With r²SCAN, we obtain for Tl$_{2}$HgPdF$_{6}$ in Fm$\bar{3}$m a mean Bader basin volume (Tl) of 28.7 Å³, a mean Bader basin volume (Hg) of 17.0 Å³, a mean Bader basin volume (Pd) of 13.9 Å³ and a mean Bader basin volume (F) of 14.0 Å³. With r²SCAN, we obtain for HfNb$_{3}$(PO$_{4}$)$_{6}$ in R3 a mean Bader basin volume (Hf) of 9.8 Å³, a mean Bader basin volume (Nb) of 9.3 Å³, a mean Bader basin volume (P) of 2.8 Å³ and a mean Bader basin volume (O) of 16.6 Å³. Calculations on rhombohedral Tl3Sc3USe8 in R-3m with r2SCAN+rVV10 yield a mean Bader basin volume (Tl) of 30.6 Å³, a mean Bader basin volume (Sc) of 10.9 Å³, a mean Bader basin volume (U) of 20.4 Å³ and a mean Bader basin volume (Se) of 33.4 Å³. With r2SCAN+U, we obtain for Mn8O13F3 in P1 a mean Bader basin volume (Mn) of 7.1 Å³, a mean Bader basin volume (O) of 11.3 Å³ and a mean Bader basin volume (F) of 10.6 Å³. With r²SCAN, we obtain for Li$_{2}$PbSiSe$_{2}$S$_{2}$ in C2 a mean Bader basin volume (Li) of 3.9 Å³, a mean Bader basin volume (Pb) of 26.0 Å³, a mean Bader basin volume (Si) of 6.7 Å³, a mean Bader basin volume (Se) of 35.9 Å³ and a mean Bader basin volume (S) of 32.4 Å³. Calculations on ScRuPtZn in Pmmm with r²SCAN yield a mean Bader basin volume (Sc) of 9.3 Å³, a mean Bader basin volume (Ru) of 18.5 Å³, a mean Bader basin volume (Pt) of 20.8 Å³ and a mean Bader basin volume (Zn) of 11.8 Å³. Calculations on PbRh$_{2}$(SeO$_{3}$)$_{4}$ in P1 with r²SCAN yield a mean Bader basin volume (Pb) of 22.1 Å³, a mean Bader basin volume (Rh) of 12.0 Å³, a mean Bader basin volume (Se) of 15.0 Å³ and a mean Bader basin volume (O) of 13.4 Å³. Calculations on Y$_{2}$CuSb in Amm2 with r²SCAN yield a mean Bader basin volume (Y) of 18.0 Å³, a mean Bader basin volume (Cu) of 26.8 Å³ and a mean Bader basin volume (Sb) of 35.8 Å³. With r²SCAN, we obtain for monostrontium ruthenate in P6$_{3}$/mmc a mean Bader basin volume (Sr) of 16.4 Å³, a mean Bader basin volume (Ru) of 10.1 Å³ and a mean Bader basin volume (O) of 12.2 Å³. Calculations on Ni$_{3}$Al$_{2}$B$_{2}$ in Cmmm with r²SCAN yield a mean Bader basin volume (Ni) of 13.8 Å³, a mean Bader basin volume (Al) of 5.9 Å³ and a mean Bader basin volume (B) of 8.0 Å³. Calculations on AgHgCdCl$_{5}$ in C2/c with r2SCAN+rVV10 yield a mean Bader basin volume (Ag) of 23.1 Å³, a mean Bader basin volume (Hg) of 24.2 Å³, a mean Bader basin volume (Cd) of 15.6 Å³ and a mean Bader basin volume (Cl) of 30.4 Å³. Calculations on vanadium(IV) oxyfluoride in P1 with r2SCAN+U yield a mean Bader basin volume (V) of 7.1 Å³, a mean Bader basin volume (O) of 14.9 Å³ and a mean Bader basin volume (F) of 13.7 Å³. Calculations on CoSb$_{2}$O$_{4}$ in P4$_{2}$/m with r2SCAN+U yield a mean Bader basin volume (Co) of 9.0 Å³, a mean Bader basin volume (Sb) of 22.6 Å³ and a mean Bader basin volume (O) of 13.7 Å³. Calculations on Sr$_{4}$Ce$_{3}$NpN$_{8}$ in R$\bar{3}$m with r²SCAN yield a mean Bader basin volume (Sr) of 17.6 Å³, a mean Bader basin volume (Ce) of 17.1 Å³, a mean Bader basin volume (Np) of 17.6 Å³ and a mean Bader basin volume (N) of 16.7 Å³. Calculations on Mg$_{3}$GaBi$_{2}$ in C2/m with r2SCAN+rVV10 yield a mean Bader basin volume (Mg) of 7.6 Å³, a mean Bader basin volume (Ga) of 29.8 Å³ and a mean Bader basin volume (Bi) of 46.2 Å³. With r²SCAN, we obtain for Ta$_{2}$RhC in R$\bar{3}$m a mean Bader basin volume (Ta) of 12.6 Å³, a mean Bader basin volume (Rh) of 19.4 Å³ and a mean Bader basin volume (C) of 10.7 Å³. Calculations on Mn$_{3}$TiO$_{6}$ in P1 with r2SCAN+U yield a mean Bader basin volume (Mn) of 9.0 Å³, a mean Bader basin volume (Ti) of 6.8 Å³ and a mean Bader basin volume (O) of 12.6 Å³. Calculations on V$_{2}$Co$_{4}$Ni$_{3}$ in C2/m with r²SCAN yield a mean Bader basin volume (V) of 9.2 Å³, a mean Bader basin volume (Co) of 11.5 Å³ and a mean Bader basin volume (Ni) of 11.6 Å³. Calculations on Ba2CoMnAl2F14 in C2/c with r2SCAN+U yield a mean Bader basin volume (Ba) of 23.0 Å³, a mean Bader basin volume (Co) of 9.1 Å³, a mean Bader basin volume (Mn) of 10.1 Å³, a mean Bader basin volume (Al) of 3.0 Å³ and a mean Bader basin volume (F) of 13.0 Å³. Calculations on Tl$_{2}$TeBr$_{6}$ in P4/mnc with r2SCAN+rVV10 yield a mean Bader basin volume (Tl) of 32.5 Å³, a mean Bader basin volume (Te) of 19.2 Å³ and a mean Bader basin volume (Br) of 34.5 Å³. Calculations on perovskite zinc metagermanate in Pnma with r²SCAN yield a mean Bader basin volume (Zn) of 8.6 Å³, a mean Bader basin volume (Ge) of 6.0 Å³ and a mean Bader basin volume (O) of 10.6 Å³. With r²SCAN, we obtain for BaAg$_{2}$SnF$_{8}$ in P2/m a mean Bader basin volume (Ag) of 20.6 Å³, a mean Bader basin volume (Ba) of 24.6 Å³, a mean Bader basin volume (Sn) of 9.4 Å³ and a mean Bader basin volume (F) of 14.5 Å³. Calculations on YbIrIn$_{5}$ in P4/mmm with r²SCAN yield a mean Bader basin volume (Yb) of 16.9 Å³, a mean Bader basin volume (Ir) of 24.8 Å³ and a mean Bader basin volume (In) of 23.7 Å³. Calculations on Sr$_{2}$MnSn$_{2}$O$_{8}$ in C2/m with r2SCAN+U yield a mean Bader basin volume (Sr) of 17.7 Å³, a mean Bader basin volume (Mn) of 6.7 Å³, a mean Bader basin volume (Sn) of 10.4 Å³ and a mean Bader basin volume (O) of 14.9 Å³.